Within SCAN, the (11$\bar{2}$0) face of rhombohedral ordered Cd$_{0.2}$Zn$_{0.8}$Se [R3m, rhombohedral] (8.1 Å film) is found to have an electron affinity of 3.8 eV.